Computed values

lanthanum-doped ZrO2, monoclinic P21/c polymorph, 6.25% cation-site substitution, 1.56% of O sites vacant as compensation, film constrained in plane to the (001) net of the polar phase, biaxially strained by -1%, own lowest-energy orientation, alloy modeled by one Zr30La2O63 SQS by r2SCAN+rVV10 (remark: not checked against measurements) -> min(a_pc, b_pc, c_pc) 5.036 Å, intermediate pseudocubic lattice constant 5.247 Å, length of the longest pseudocubic cell edge 5.329 Å
amorphous phase of In-Ga-Zn-O with 10:1:1 cation stoichiometry, In atom (bonded to 6 O; 2.60 Å from the defect) at interstitial H (charge +1; as a hydroxyl; nearest metals In at 2.6 Å, In at 2.6 Å, Ga at 2.7 Å, In at 3.1 Å and Zn at 3.2 Å) by DFT-r2SCAN (remark: such values missed their lab check, which had only other elements; a learned potential made the glass) -> indium-115 quadrupolar coupling C_Q 147 MHz, electric-field-gradient (EFG) asymmetry η 0.54
C (Fd-3m), Bi on C's site, charge +1, no free-carrier scattering, 1e20 defects/cm³ by HSE06 (partly with r2SCAN force constants) + T-matrix and Boltzmann transport (remark: the same calculation in r2SCAN missed its lab check on dopants that give free carriers; from a small supercell, whose images affect the defect strongly) -> κ_L reduction at 300 K 83 %, additional thermal resistivity at 300 K 1.9 m K/kW
baddeleyite-type HfO2, carbon substituting for oxygen neighboring nitrogen substituting for oxygen (C_O–N_O), lowest-energy configuration for each charge state by DD-r2SCAN (remark: not checked against measurements) -> V_rel (q = +3, E_F = VBM) 2.9 Å³, relaxation volume in charge state +3 with the Fermi level at the conduction band minimum 6.6 Å³, dΔE_f/dε for (001) in-plane biaxial strain (positive in tension), q = +3, ε_F = 0 at the VBM -82 meV/%, slope of defect formation energy vs. tensile strain, uniaxial stress along [100], charge +3, Fermi level at the valence band edge 49 meV/%
Si2V (P6222, No. 180), vacancies created by randomly removing V atoms, mean over directions with stationary atoms, defect-to-lattice-site ratio 3.2:100, or 10% of the vanadium positions by LDA + Kubo-Greenwood on PBEsol geometries (remark: not checked against measurements; the host has few or slow carriers, so it may be off severalfold) -> electrical resistivity in the T → 0 limit 196 μΩ·cm, specific residual resistivity of the defects ρ_0/c 62 μΩ cm per % of sites
the reaction CCH2CH2CCCHCHC* + O* → CCHCH2CCCHCHC* + OH* on Ru(0001) by harmonic transition-state theory on optB88-vdW//rev-vdW-DF2 (remark: the same calculation in rev-vdW-DF2 missed its lab check on barriers) -> common logarithm of the rate constant of the forward reaction in s⁻¹ per site, at 200 °C and unit coverages -3.4, common logarithm of the rate constant of the forward reaction in s⁻¹ per site, at 300 °C and unit coverages -0.5, common logarithm of the rate constant of the forward reaction in s⁻¹ per site, at 400 °C and unit coverages 1.6, log10 of the reverse rate constant in s⁻¹ at 300 °C, per site at unit coverages 4.4
AlNTi2 (P63/mmc, No. 194), H_i diffusion, tunneling neglected, along the fastest diffusion direction, which lies in the (001) plane by r2SCAN+rVV10 + harmonic transition-state theory on rescaled r2SCAN geometries and vibrations (remark: not checked against measurements) -> base-10 logarithm of the diffusivity D (m²/s) at 100 °C -12.4, base-10 logarithm of the diffusivity D (m²/s) at 400 °C -9.7, base-10 logarithm of the diffusivity D (m²/s) at 800 °C -8.5, Arrhenius activation energy E_a of diffusion at 400 °C 0.44 eV, log10 of the diffusion pre-exponential factor D_0 (m²/s) at 400 °C -6.4
GaInO4Zn (P2/m, No. 10), tin substituting for gallium neighboring an oxygen interstitial (Sn_Ga–O_i), Ga and Zn ordered in rows, charge 0, spin 1/2, about C1 symmetry, nucleus: Sn with 6 O at 2.00 to 2.21 Å, part of the defect, 3.9 Å from the atom with the most spin by DD-PBE0 on HSE06 geometries (remark: this charge is never the stable one; the isotropic part lacks core polarization) -> isotropic component of the tin-119 hyperfine tensor 124 MHz, axial component b of the tin-119 hyperfine tensor (A∥ = A_iso + 2b) -4.54 MHz